{"formula": "a-InGaZnO4 (cooling rate 270 K/ps)", "case": "Zn atom (bonded to 4 O; 3.89 Å from the defect) at an O vacancy holding one H (charge -1; as H on metal; the missing O was bonded to 2 In, 1 Ga and 1 Zn; nearest metals Ga at 1.8 Å, Zn at 1.9 Å, In at 2.3 Å, In at 3.5 Å and In at 3.6 Å)", "xc": "HSE06 on r²SCAN geometries", "remark": "such values missed their lab check; a learned potential made the glass; metals trap two of the electrons, and in HSE06 such forms are almost never as stable as charge +1; includes a lasting rearrangement of the glass", "electric quadrupole interaction constant C_Q(⁶⁷Zn) [MHz]": 20.7}
{"formula": "2H-AlN", "case": "titanium at the aluminum position adjacent to lithium at the aluminum position (Ti_Al–Li_Al), in its lowest form at each charge", "xc": "r2SCAN", "remark": "its two charges lie on unlike sites or axes; not checked against measurements", "acceptor ionization energy (-/0) [eV]": 0.87, "pressure derivative of the (0/-1) level position above the valence-band maximum [meV/GPa]": -4, "∂(E_CBM − ε(0/-1))/∂P [meV/GPa]": 46}
{"formula": "an As dangling bond (backed by one Al, one Ga and one In) near the interface of Al2O3 on As-terminated In0.5Ga0.5As(001)", "case": "1.0 Å into the In0.5Ga0.5As from interface 2, the lower As-terminated (001) face of In0.5Ga0.5As against Al2O3, total charge 0, reaction: As-H + HF → As-F + H2", "xc": "HSE06", "remark": "one path at one site in one model; an end point may not be fully relaxed; the path dips below its start; not checked against measurements", "initial state (IS) energy with the noninteracting neutral passivated defect and HF gas molecule as the reference [eV]": 0.11}
{"formula": "gas-phase reaction W(NEtMe)6 + NH3 → W(NH2)(NEtMe)5 + HNEtMe", "xc": "PBE0-D3(BJ)", "remark": "not checked against measurements; the barrier from the reactants' complex may be much higher", "Δ‡H (one step, 298 K, from separated reactants) [kJ/mol]": 254.2, "entropy of activation at 298 K and 1 bar (elementary step, from separated reactants) [J/(mol K)]": -187}
{"formula": "Al(acac)Cl* + Cl* formation from Al(acac)Cl2* at the Al/Rh-terminated (110) facet of RhAl", "case": "acac: acetylacetonate", "xc": "r²SCAN+rVV10//rev-vdW-DF2", "remark": "this method puts whole depositions too far uphill", "reaction energy relative to isolated adsorbed species, without coadsorbate interactions [eV]": -0.25}
{"formula": "amorphous In-Ga-Zn-O (In:Ga:Zn = 4:1:1)", "case": "O atom (bonded to 3 In; 3.14 Å from the defect) at interstitial H (charge -1; as H on metal; nearest metals Zn at 1.6 Å, In at 1.8 Å, In at 3.0 Å, Ga at 3.2 Å and In at 3.2 Å)", "xc": "HSE06 on r²SCAN geometries", "remark": "such values missed their lab check; a learned potential made the glass; usually not the lowest form at this charge", "¹⁷O C_Q [MHz]": 4.74}
{"formula": "tin substituted for silicon at the (011) twin boundary in C54-structured TiSi2", "case": "substituting for Si 2.0 Å from the boundary plane, one solute atom per 1.13 nm², with a the shortest axis and c the longest", "xc": "r2SCAN", "remark": "not checked against measurements", "bulk-to-segregation-site energy difference for the solute, substitutional in bulk TiSi2 as reference (negative = exothermic segregation) [eV]": -0.11}
{"formula": "gas-phase dissociative electron attachment e⁻ + MgEt(OH) → Mg(OH) + C2H5⁻", "xc": "PBE0-D3(BJ)//ωB97X-D3(BJ)", "remark": "not checked against measurements", "thermochemical threshold at 0 K [eV]": 2.64}
{"formula": "reaction W((CH3)3CN)2(N(CH3)2)2* + O* → W(CH3C(CH2)(CH3)N)((CH3)3CN)(N(CH3)2)2* + OH* on W(110)", "xc": "RPBE//rev-vdW-DF2", "activation barrier from reactants adsorbed at infinite separation [eV]": 1.65}
{"formula": "L12 ZrIr3", "sg": "Pm-3m", "xc": "PBEsol", "lattice parameter along the a axis [Å]": 3.933, "measured": "a = 3.943 Å (Cu3Au type)"}
{"formula": "individual Au atom on free-standing graphene with a pore-6 defect (six atoms of one ring removed) and 6 O substitutionals on the rim sites", "xc": "RPBE on r²SCAN+rVV10 geometries", "remark": "the same calculation in r2SCAN+rVV10 missed its lab check", "binding energy at the global-minimum site with respect to the free atom, positive if bound [eV]": 0.00, "ΔE_min (ref. adatom on pristine sheet) [eV]": -0.21}
{"formula": "Si", "sg": "Fd-3m", "case": "perfect screw dislocation, Burgers vector 1/2⟨110⟩, line along ⟨110⟩, core structure: glide set, reconstructed with a double period, dipole array with cores 19 Å apart", "xc": "dielectric-dependent r²SCAN hybrid on r²SCAN geometries", "remark": "the same calculation in HSE06 missed its lab check", "highest occupied level relative to the bulk VBM (bulk band gap 1.14 eV) [eV]": 0.22, "energy of the lowest empty state with respect to the top of the bulk valence band, at a bulk energy gap of 1.14 eV [eV]": 0.93}
{"formula": "tetragonal Ca2Cu6P5", "sg": "I4/mmm", "case": "r2SCAN structure", "xc": "PBEsol", "ρ₀λ product along a (constant mean free path approximation) [×10⁻¹⁶ Ω m²]": 23.9, "resistivity–mean free path product for transport along c, constant-λ approximation [×10⁻¹⁶ Ω m²]": 41.3, "product of bulk resistivity and electron mean free path ρ_0λ (constant λ, conductivity averaged over directions) [×10⁻¹⁶ Ω m²]": 27.8}
{"formula": "polar orthorhombic Hf0.5Zr0.5O2 with Ce substituting for 6.25% of the cations", "case": "stress-free, one quasi-random Hf15Zr15Ce2O64 cell", "xc": "PBEsol", "remark": "not checked against measurements", "computed band-gap energy (counting any defect levels) [eV]": 2.09}
{"formula": "bcc Mo(100) with a flat, clean surface", "case": "primitive surface cell", "xc": "r2SCAN", "remark": "not checked against measurements; the bare face reconstructs in a wider cell", "probability of electron reflection into another band": 0.44}
{"formula": "Ag adatom on suspended graphene with a double vacancy in which 4 of the edge carbons are substituted by O", "xc": "HSE06+rVV10 on r²SCAN+rVV10 geometries", "remark": "the same calculation in r2SCAN+rVV10 missed its lab check", "binding energy at the global-minimum site with respect to the free atom, positive if bound [eV]": 0.16, "ΔE_TS for atom permeation, referenced to the gas-phase atom [eV]": 1.90, "ΔE_min (ref. adatom on pristine sheet) [eV]": 0.02, "transition-state energy for passing through the sheet, relative to an adatom on the pristine sheet [eV]": 2.07}
{"formula": "Ti segregant at the Ta-terminated Cu(111)/WC-type TaN(0001) coincidence interface", "case": "one solute atom per 0.66 nm², matched at 4:3 surface cells, rotated by 30°, TaN strained by -0.6% and -0.6%", "xc": "r2SCAN", "remark": "not checked against measurements; an idealized interface, with no sites tried inside the TaN; the host has moments that may be an artifact; the conductor would break within itself first", "free-surface segregation energy of a substitutional solute in copper, segregated to the Cu fracture surface (negative if bound) [eV]": -0.05}
{"formula": "amorphous In-Ga-Zn-O (In:Ga:Zn = 1:3:6)", "case": "O atom (neighbours Ga at 1.83 Å (which has 4 O), Zn at 1.99 Å (4 O), Zn at 2.08 Å (5 O), Ga at 2.21 Å (5 O)), defect-free, quenched sample 2, 1 eV broadening, energy scale calibrated to ZnO's measured peak", "xc": "r²SCAN with half a core hole", "remark": "such values missed their lab check; a learned potential made the glass", "oxygen K-edge XAS onset (0.25 Mb cross-section threshold) [eV]": 532.64, "centre of gravity of the oxygen K-edge X-ray absorption spectrum over 528–548 eV [eV]": 538.86, "O K-edge XANES peak energy (peak 1 of 3) [eV]": 535.4, "O K-edge XAS peak position (peak 2 of 3) [eV]": 540.8, "E_peak (O K-edge absorption, peak 3 of 3) [eV]": 543.4}
{"formula": "CH2C(C)CH* dissociation into CH2CC* and CH* on O-precovered Ru(0001) (3.9 O/nm²)", "case": "1.02 nm² cell", "xc": "rev-vdW-DF2", "remark": "this method missed its lab check on clean surfaces' barriers", "transition-state energy relative to the adsorbed reactant [eV]": 0.83, "reverse barrier referenced to the products adsorbed separately [eV]": 1.10, "transition-state energy relative to that on the clean surface, both referenced to the gas phase [eV]": 0.77}
{"formula": "interstitial O in amorphous In-Ga-Zn oxide (In:Ga:Zn = 2:1:3)", "case": "at a site where it rests at charge 0 as a peroxide ion, with O bonded to In at 2.15 Å, In at 2.27 Å, and O bonded to Zn at 1.93 Å, Zn at 2.07 Å, Fermi level at the conduction band minimum, against ½O2", "xc": "DD-PBE0", "remark": "a learned potential made the glass; not checked against measurements, and a related check on crystals missed; one site in one model", "formation energy of the defect in the 0 charge state [eV]": 0.62, "formation energy of the defect in the -2 charge state [eV]": -1.13}
{"formula": "an O vacancy with added 2 F near the interface of amorphous Al2O3 on amorphous InGaZnO4", "case": "5.1 Å into the amorphous Al2O3 from interface 1", "xc": "HSE06", "remark": "one site in one model; a nearby site is lower; a lower state of another sort isn't counted; a lower structure may be missing; not checked against measurements", "binding energy of 2 F relative to free atoms (positive = bound), with the Fermi level at the valence band maximum of amorphous InGaZnO4 [eV]": 4.90, "E_bind(2 F) referenced to free atoms, positive for binding, at E_F = midgap of a-InGaZnO4 [eV]": 7.53, "−ΔE for the capture of 2 free F atoms, E_F at the CBM of a-InGaZnO4 [eV]": 10.15}
{"formula": "4H-SiC", "case": "boron at the carbon position (B_C), on the quasi-cubic site of C, net spin 2 μB at charge +1 and 1 μB at charge 0", "xc": "DD-r²SCAN", "remark": "such values missed their lab check", "E(q = +1, R_eq of q = 0) − E(q = +1, R_eq of q = +1) [eV]": 0.29, "HR factor, q = +1, starting at the q = 0 geometry": 4.3, "effective harmonic phonon energy of the q = +1 potential energy curve in the +1/0 configuration coordinate diagram [meV]": 54, "E(q = 0, R_eq of q = +1) − E(q = 0, R_eq of q = 0) [eV]": 0.38, "HR factor, q = 0, starting at the q = +1 geometry": 5.2, "effective harmonic phonon energy of the q = 0 potential energy curve in the +1/0 configuration coordinate diagram [meV]": 65}
{"formula": "aqueous C6H5O2⁻", "case": "singlet, protonated at phenolic O; ligand, in any protonation state: catecholate", "xc": "B3LYP-D4/C-PCM with no outer waters", "highest harmonic vibrational frequency [cm^-1]": 3548}
{"formula": "gas-phase reaction MoOCl4 + Si(NH2)(OSiH3)3 → MoO(NH2)Cl3 + SiCl(OSiH3)3", "case": "second reactant: a molecular model of an amino group on oxide; surface modeled: silicon oxynitride", "xc": "PBE0-D3(BJ)//ωB97X-D3(BJ)", "remark": "not checked against measurements", "H(products) − H(reactants) at 298 K [kJ/mol]": -9.8}
{"formula": "hydroxylated w-ZnO(0001) with a bridging OH coverage of 5.6 nm⁻²", "case": "Cl atom (bonded to Zn of the surface) of reacted AlMe2Cl (split into C2H6Al (on O) and Cl (on Zn)), coverage 0.92 per nm²", "xc": "PBEsol ΔSCF on r²SCAN+rVV10 geometries", "remark": "its lab check passed, but had no case like this; the slab has an unscreened polarization field; the slab's own field lowers the top's lines by roughly 0.2 eV against the substrate's; other products may be lower", "Cl 2p3/2 BE (vs. E_vac of the adsorbate-free surface, one-point calibration to experiment) [eV]": 201.64}
{"formula": "fluorinated α-Al2O3(1-102), with 8.2 terminal F and 8.2 bridging F per nm²", "xc": "PBEsol ΔSCF on r²SCAN+rVV10 geometries", "remark": "its lab check passed, but had no case like this; the surface is metastable, as it has a lower form; its calibration, in a metal, may not carry over", "vacuum-referenced Al 2p3/2 XPS binding energy of the interior component at a depth of roughly 6 Å (calibrated to a single measured peak) [eV]": 83.84}
{"formula": "gaseous Ca(O2CH)2⁻", "case": "doublet, anion of: bis(formato)calcium", "xc": "ωB97X-D3(BJ)", "E_ZPE [eV]": 1.251}
{"formula": "α-Ge", "case": "hydrogen at an interstitial site adjacent to an arsenic substitutional (H_i–As_Ge), at the measured lattice, charge 0, atom: Ge with 3 Ge at 2.44 to 2.46 Å and 1 As at 2.47 Å, 2.5 Å from the defect", "xc": "r²SCAN ΔSCF", "remark": "such values missed their lab check; one k-point can split like atoms by about 0.3 eV", "Ge 2p binding energy shift with respect to the pristine bulk [eV]": 0.18, "initial-state Ge 2p binding-energy shift with respect to the pristine crystal [eV]": 0.17, "final-state contribution to the Ge 2p core-level shift relative to the perfect crystal [eV]": 0.01}
{"formula": "the reaction SiF3N(CH3)2* → SiF2N(CH3)2* + F* on Ni-terminated δ-Ni2Si(100) (axes b < a < c)", "xc": "rev-vdW-DF2", "r(Si···F) of the scissile bond in the transition structure [Å]": 1.88, "ν_imag of the transition state (magnitude, slab frozen) [cm^-1]": 102, "q_Bader(ads) at the TS [e]": -0.56, "change in forward activation energy on including zero-point energy [eV]": -0.04}
{"formula": "a-GaZnO (Ga:Zn = 2:1)", "case": "O atom (bonded to 2 Ga and 1 Zn; 2.75 Å from the defect) (the lower in shift of 2 such) at interstitial H (charge -1; as H on metal; nearest metals Ga at 1.6 Å, Zn at 1.8 Å, Ga at 2.9 Å, Ga at 3.2 Å and Zn at 3.2 Å)", "xc": "r2SCAN", "remark": "not checked against measurements; a learned potential made the glass; usually not the lowest form at this charge; includes a lasting rearrangement of the glass; without the cell's charged background, about 0.2 eV higher per unit of positive charge; with the core hole its sign may differ", "initial-state ΔBE(O 1s) vs. the O mean in the defect-free film [eV]": -0.20, "change in the atom's initial-state O 1s binding energy on introducing the defect [eV]": -0.15}
{"formula": "SiClF* → SiCl* + F* on the Si-terminated Mo3Si(110) surface", "xc": "harmonic transition-state theory on r²SCAN+rVV10//rev-vdW-DF2", "remark": "the same calculation in rev-vdW-DF2 missed its lab check on barriers", "log10 of the forward rate constant in s⁻¹ at 200 °C": 5.2, "log10 of the forward rate constant in s⁻¹ at 300 °C": 6.5, "log10 of the forward rate constant in s⁻¹ at 400 °C": 7.5, "log10 of the reverse rate coefficient in s⁻¹ per surface site at 300 °C, for unit coverages of the reacting species": 7.1}
{"formula": "Mg and Hf co-doped wurtzite GaN (16.7% and 16.7% of cation sites, respectively)", "case": "stress-free, one quasi-random Ga32Mg8Hf8N48 cell, single domain", "xc": "r²SCAN+rVV10", "electronic (clamped-ion) part of the piezoelectric coefficient e33 [C m⁻²]": -0.77, "e33^int [C m⁻²]": 2.43, "frozen-ion elastic constant C33 [GPa]": 390}